| Formula | Space group | Functional | Maximum atomic magnetic moment μ_max [Bohr magnetons] | Saturation magnetisation μ_0M_s [T] | Energy gain of the FM state over the most stable alternative spin configuration [meV per magnetic atom] |
|---|---|---|---|---|---|
| MoCrBi₁₆Sb₁₄Te₄₈ | Cm | r2SCAN+rVV10 | 3.23 | 0.00 | -15 |